Task: estimate the DFT (r2SCAN) result for a defect pair of substitutional magnesium on the silicon site and a native carbon interstitial in 4H-carborundum (P6_3mc, no. 186) (4H polytype, charge +1, Cs symmetry, local vibrational mode: the highest of 8, shared by the defect's Mg and C).
Answer: harmonic wavenumber 1051 cm-1, harmonic frequency with ¹³C substituted for ¹²C at the defect C atom 1034 cm-1, harmonic mode frequency ω (defect Mg as ²⁶Mg instead of ²⁴Mg) 1047 cm-1 and harmonic LVM frequency ω with ¹³C instead of ¹²C at one neighbour 1.52 Å from the defect C atom 1042 cm-1

Q: What does DFT (r2SCAN) give for an In atom (bonded to 6 O at 2.10 to 2.26 Å) in amorphous 3:1:1 indium-gallium-zinc oxide (defect-free, quenched sample 7) (remark: such values missed their lab check, which had only other elements; a learned potential made the glass)?
A: The C_Q (e²qQ/h) of ¹¹⁵In is 150 MHz and the asymmetry η_Q of the quadrupole coupling tensor is 0.29.

Task: estimate the r2SCAN+rVV10 result for a loss peak (mostly the Ge-H stretch of GeH bonded to three Si) in the infrared difference spectrum (after less before, reacting groups only, field normal to the surface, 20 cm-1 line width) of the step Br* + H* → HBr(g) (at neighbouring atoms of two dimers in one row (Ge-Br and Ge-H)) on Si(001)-(2×1) surface terminated with hydrogen except at the reaction site (2.4 nm² cell) (remark: the product may have lower forms).
Answer: harmonic wavenumber 2089 cm-1

Task: estimate the r2SCAN+rVV10 on r2SCAN geometries result for cleavage fracture on a (111) plane decorated with In_Ir substitutional defects in iridium (Fm-3m, no. 225) (3.91 In per nm² or 1 per 4 primitive cells of the plane, neutral cell, cut between atomic planes 2.22 Å apart) (remark: not checked against measurements).
Answer: Griffith work of fracture after relaxation (both fracture surfaces together) 4.89 J/m2

Task: estimate the r2SCAN molecular dynamics result for the recoil ejection of Cl from the surface of Si0.5Ge0.5(100)-(2×1), with one H on each dimer atom, then modified (added HCl: 2.4 per nm²) (kick along the outward normal to the Cl atom, which has 1 Cl-Si bond to the surface and is outermost, 1.22 nm² cell at 0 K, one trajectory after a recoil of 4.203 eV, the departing fragment being the kicked atoms with any ligands that hung on them, less any that have broken away).
Answer: rise of the departing fragment at 10.71 fs 0.50 Å, rise of the departing fragment at 23.46 fs 1.02 Å, rise of the departing fragment at 38.86 fs 1.51 Å, rise of the departing fragment at 69.66 fs 2.01 Å, rise of the departing fragment at 131.26 fs 2.50 Å and rise of the departing fragment at 243.46 fs 3.00 Å

Task: estimate the HSE06 on r2SCAN geometries result for an O atom (neighbours Ga at 1.84 Å (which has 3 O), Ga at 1.87 Å (4 O), Zn at 2.09 Å (4 O); 2.07 Å from the defect) at an O vacancy holding one H (charge +1; as H on metal; the missing O was bonded to 2 Ga and 1 Zn; nearest metals Ga at 1.5 Å, Ga at 2.1 Å, Zn at 2.3 Å, Ga at 3.3 Å and Ga at 3.4 Å) in a-GaZnO (Ga:Zn = 1:1) (remark: such values missed their lab check; a learned potential made the glass).
Answer: electric quadrupole coupling constant C_Q of the O-17 nucleus 6.38 MHz and asymmetry η_Q of the quadrupole coupling tensor 0.14

Q: What does r2SCAN+rVV10 give for a shorted capacitor of polar (Pca21) HfO2 (001) between Ti-ended TiN(111) electrodes (8 cation planes thick, rock-salt TiN strained to fit the film, abrupt single-domain model, polarization counted from cubic fluorite, with 1 O removed for each outermost cation at its top interface, polarized away from the top interface, at the interface that the polarization points away from) (remark: not checked against measurements)?
A: The areal density of Hf(film)–Ti(electrode) contacts is 28.0 per nm², the minimum distance between Hf in the film and Ti in the electrode is 2.95 Å and the mean interfacial bond length between film Hf and electrode Ti is 3.37 Å.

Task: estimate the LC-ωPBE-D3(BJ)/SMD//B3LYP-D4 result for HBr-mediated Cd–S bond scission in the CdS model cluster Cd(OH)(H2O)2-SH in water (3 further explicit waters, etchant at 1 mol/L, its parts already together, a path on which the metal first binds the new group) (remark: this method missed its lab check; the metal has fewer neighbors than in many solids, so may react far more easily than its film; the metal may hold too few waters; ωB97M-V's barriers on metals are below measured ones).
Answer: free energy of activation ΔG_act (25 °C, max. rise from reactants or any prior minimum) 56.2 kJ mol⁻¹ and log10 of the reaction rate per bond in 1/s from the Eyring equation at 25 °C with the preassociated etchant complex at 1 M 2.9

Q: What does HSE06 on r2SCAN geometries give for an O atom (bonded to 2 In and 2 Ga; 2.56 Å from the defect) at an O vacancy holding one H (charge -1; as H on metal; the missing O was bonded to 3 In and 1 Ga; nearest metals In at 1.9 Å, In at 2.0 Å, Ga at 2.1 Å, In at 2.7 Å and Ga at 3.7 Å) in a-InGaO (In:Ga = 3:1) (remark: such values missed their lab check; a learned potential made the glass; it may ionize in a larger cell; metals trap two of the electrons, and in HSE06 such forms are almost never as stable as charge +1)?
A: The electric quadrupole coupling constant C_Q of the O-17 nucleus is 2.03 MHz.

Q: What does ωB97M-V/SMD//B3LYP-D4 with 12 explicit outer waters and a learned potential's vibrations give for the aqueous conversion of [Pb(SO4)(OH)(H2O)3]⁻ (square pyramidal, singlet, ligand bound by 1 sulfuryl O) to [Pb(SO4)(OH)(H2O)2]⁻ (seesaw, singlet, ligand bound by 1 sulfuryl O) (balanced by liquid water; ligand, in any protonation state: sulfate) (remark: not checked against measurements; unsure by about 10 kJ/mol)?
A: The standard Gibbs energy change at 25 °C is 2.0 kJ mol⁻¹.

Task: estimate the hybrid DFT (HSE06) result for V_Al near the interface of coherently strained Al0.5Ga0.5N on GaN(0001) (4.1 Å into the Al0.5Ga0.5N from interface 1, the Ga face, (0001), of GaN against Al0.5Ga0.5N, at a site bonded to 4 N) (remark: one site in one model; the defect moves or rebonds away from this site).
Answer: total spin magnetic moment (q = +4) 1 μ_B, minimum nitrogen–nitrogen separation across the vacancy in the +4 charge state 1.26 Å and largest Hirshfeld atomic magnetic moment, on N, in charge state +4 0.75 μ_B

Q: What does DFT (r2SCAN) give for an O atom (bonded to 2 In and 1 Ga; 3.49 Å from the defect) at an O vacancy (charge 0; the missing O was bonded to 4 In; nearest metals In at 1.8 Å, In at 2.1 Å, In at 2.3 Å, In at 2.7 Å and Ga at 3.7 Å) in a-InGaO (In:Ga = 2:1) (remark: not checked against measurements; a learned potential made the glass; with the core hole its sign may differ)?
A: The initial-state oxygen 1s core-electron binding energy minus its mean value in the film without defects is 0.09 eV and the O 1s binding energy shift without final-state effects, relative to the same atom in the absence of the defect is 0.17 eV.

Task: estimate the rev-vdW-DF2//r2SCAN+rVV10 result for the removal of one surface atom as TaO(g) on initially clean (100) surface of cubic TaN after 10.4 N per nm² were each replaced by 2 O (0.77 nm² cell) (remark: not checked against measurements; a rebuilt layer, which a real surface needn't reach; an upper bound; r2SCAN+rVV10's magnetism here may be an artefact; the slab may be too thin; the starting surface has a lower form).
Answer: minimum removal energy over the sites sampled, any ligands coming from the surface 8.09 eV

Q: What does hybrid DFT (HSE06) give for a Si vacancy near the interface of SiO2 on Si0.5Ge0.5(001) strained to Si (0.6 Å into the amorphous SiO2 from interface 1, at a site bonded to 1 Ge + 2 O + 1 Si) (remark: one site in one model; its rebonding leaves an atom further out short of a bond)?
A: The total spin magnetic moment (q = 0) is 0.00 μ_B and the shortest Si-Ge distance across the vacancy in charge state 0 is 2.42 Å.

Task: estimate the ωB97X-D3(BJ) result for the transition state of the gas-phase silylation ScCp2Cl + SiH4 → Sc(SiH3)CpCl + CpH (singlet path).
Answer: H-C distance (forming bond) 1.20 Å and MBO(H···C) for the bond being formed 0.66

Q: What does HSE06 on r2SCAN+rVV10 geometries give for sub-stoichiometric Pbcn HfO2 with uncompensated vacancies on 3.12% of the O sublattice (clamped to the polar phase's (111) plane at +2% biaxial strain, in its own lowest orientation, Hf32O62 cell) (remark: not checked against measurements)?
A: The total energy relative to the ferroelectric orthorhombic (Pca2_1) film is 29.9 meV per formula unit.

Q: What does HSE06 on r2SCAN geometries give for an O atom (neighbours Ga at 1.83 Å (which has 4 O), In at 2.09 Å (5 O), In at 2.18 Å (6 O); 2.47 Å from the defect) at an O vacancy with one H 2.6 Å away (charge -1; as H on metal; the missing O was bonded to 3 In; the metals nearest to the vacant site are In at 1.7 Å, In at 1.8 Å, In at 2.3 Å, In at 3.1 Å and Ga at 3.4 Å) in amorphous 2:1:1 indium-gallium-zinc oxide (remark: such values missed their lab check; a learned potential made the glass; it may ionize in a larger cell; metals trap two of the electrons, and in HSE06 such forms are almost never as stable as charge +1)?
A: The electric quadrupole coupling constant C_Q of the O-17 nucleus is 5.11 MHz and the asymmetry η_Q of the quadrupole coupling tensor is 0.29.

Task: estimate the r2SCAN+rVV10 result for one N2 molecule in amorphous TiO2 (at one cell's lowest site, centred 1.77 Å from the nearest atom of the undisturbed glass, closest contact N to O 2.40 Å, at rest) (remark: a learned potential made the glass; bonds of the glass change).
Answer: highest harmonic normal-mode frequency of the gas species with the glass network fixed 2500 cm-1, 2nd highest harmonic normal-mode frequency of the gas species with the glass network fixed 280 cm-1, 3rd largest harmonic wavenumber of the guest species with the host immobilized 240 cm-1, 4th highest harmonic eigenfrequency of the guest with the glass immobilised 170 cm-1, 5th highest harmonic eigenfrequency of the guest with the glass immobilised 150 cm-1 and 6th highest harmonic eigenfrequency of the guest with the glass immobilised 100 cm-1

Q: What does DFT (r2SCAN) give for substitutional cobalt on the gallium site in ordered Ga0.25Al0.75P (P-43m, no. 215) (an ordered alloy)?
A: The Bader charge of the Co atom in charge state +1 is 0.45 e and the Bader charge of the Co atom in charge state -1 is 0.63 e.

Q: What does PBEsol on r2SCAN geometries give for vacancy-assisted scandium migration in vanadium aluminium carbide (P6_3/mmc, no. 194) (on Al's site, paired with a vacancy of Al) (remark: the same calculation in r2SCAN missed its lab check; an upper bound)?
A: The extrinsic diffusion activation energy (fixed vacancy concentration) is 0.88 eV.

Q: What does ωB97M-V//r2SCAN+rVV10 give for the reaction CH3(g) + H* → CH4(g) (abstraction by a radical) at a surface N adatom on H-covered AlN(0001)-2×2 with N adatoms (1.00 nm² cell) (remark: not checked against measurements; an electron probably moves on adsorption; the surface has already gained unpaired spins)?
A: The E_ads of the unreacted molecule (negative = bound) is -0.69 eV.

Task: estimate the DFT (r2SCAN) result for substitutional antimony on the carbon site in titanium monocarbide (Fm-3m, no. 225) (remark: not checked against measurements).
Answer: heat of solution of antimony (references: bulk Sb, diamond-phase carbon) 6.70 eV

Task: estimate the DD-r2SCAN result for a defect pair of substitutional copper on the zinc site and an oxygen vacancy in zinc(II) oxide (net spin 1 μB at charge 0 and 0 μB at charge -1) (remark: one charge is never the lowest (negative U); such values missed their lab check).
Answer: vertical photoionization energy for electron emission from charge state -1 2.00 eV and vertical transition energy for radiative hole capture, initial charge state -1 1.35 eV

Q: What does HSE06 ΔSCF give for an O atom (bonded to 2 Si at 1.63 Å with an angle of 128°; 1.5 Å from the defect's centre; 1.8 Å into the amorphous SiO2 from the interface) at a regular Si-Si bond with added 2 F (charge 0; 1.1 Å into the amorphous SiO2 from the interface) in a stack of SiO2 layer on the (001) surface of silicon (remark: atoms' shifts narrowly missed their lab check; one small model of the interface; atoms move off their sites)?
A: The O 1s CLS vs. the same atom with the defect absent is 0.17 eV.

Task: estimate the transition-state theory on r2SCAN+rVV10 with PBEsol's prefactor result for an adsorbed Pd monomer at a type-B step (triangular microfacet) on Ru(0001) (remark: this method missed its lab check on barriers; the slab's magnetism may be an artefact).
Answer: k_edge per path for hopping along the step foot (T = 25 °C) 5900 s⁻¹, k_edge per path for hopping along the step foot (T = 100 °C) 290000 s⁻¹, k_edge per path for hopping along the step foot (T = 250 °C) 2.4e+07 s⁻¹ and k_edge per path for hopping along the step foot (T = 400 °C) 2.8e+08 s⁻¹

Task: estimate the PBEsol ΔSCF on r2SCAN+rVV10 geometries result for a Si atom (bonded to 3 H, and to 3 Mo of the surface) of intact adsorbed SiH3 on bare Mo(110) surface (coverage 0.89 per nm²) (remark: not checked against measurements; at best metastable, as a reacted form is lower).
Answer: shift in Si 2p3/2 core ionisation energy (binding energy plus adsorbate-free surface work function) relative to silicon attached to 4 H in SiH4 gas -2.58 eV

Q: What does transition-state theory with Eckart tunneling on ωB97M-V//ωB97X-D3(BJ) give for the gas-phase formation of Re(SiCl3)Cl4 and HCl from ReCl5 and SiHCl3 by silylation (remark: not checked against measurements; strong spin-orbit coupling is left out)?
A: The log10 of the fraction of collisions leading to reaction at 100 °C (high-pressure limit) is -22.5, the log10 of the fraction of collisions leading to reaction at 200 °C (high-pressure limit) is -18.8, the log10 of the fraction of collisions leading to reaction at 300 °C (high-pressure limit) is -16.4 and the log10 of the fraction of collisions leading to reaction at 400 °C (high-pressure limit) is -14.7.

Task: estimate the r2SCAN+rVV10 result for the band of the O-H stretch of weakly hydrogen-bonded OH bonded to Si (one mode per cell) at the reacting site after the step Zn-O-H* + Hf(NMe2)4 → Zn-O-Hf(NMe2)3* + HNMe2 (earlier: ZnMe2 binds at O-H and loses Me as CH4, then H2O replaces the grafted group's Me with OH, releasing CH4) on α-cristobalite SiO2(101) with 4.9 single silanols per nm² (1.6 nm² cell) (remark: such values missed their lab check in r2SCAN+rVV10; the product may have lower forms; rough for a hydrogen-bonded group).
Answer: anharmonic wavenumber estimated from a Morse potential 3421 cm-1

Task: estimate the rev-vdW-DF2 result for CH3 adsorbed on Si-terminated CoSi2(111) precovered with 3.6 CO per nm² (1.12 nm² cell).
Answer: net Bader charge of the adsorbate -0.60 e, adsorption-induced work function change -0.08 eV and wavenumber of the stiffest harmonic adsorbate mode 3027 cm-1

Q: What does DFT (PBEsol) give for the Mg impurity on the (111) surface of copper (Fm-3m, no. 225) (unreconstructed, with the B step (close-packed, with a triangular microfacet), on the vicinal (332) surface with terraces 11.7 Å wide, one Mg per 7.6 Å of step, with Mg in place of a top-layer Cu atom in the terrace's middle) (remark: converged only to about 0.04 eV)?
A: The work function change relative to the clean surface is -0.14 eV.

Q: What does r2SCAN on r2SCAN+rVV10 geometries give for the adsorbed product of the step H2O → OH* + H* (H2O dissociates at a bond to H) on clean TiN(100) (coverage 0.86 per nm²) (remark: the product may have lower forms)?
A: The Φ (with adsorbate) is 3.54 eV.

Task: estimate the HSE06 at r2SCAN's lattice result for a defect pair of substitutional tungsten on the indium site and a native oxygen interstitial in bixbyite indium sesquioxide (Ia-3, no. 206) (charge +3, C1 symmetry).
Answer: length of the defect's O-O bond 1.429 Å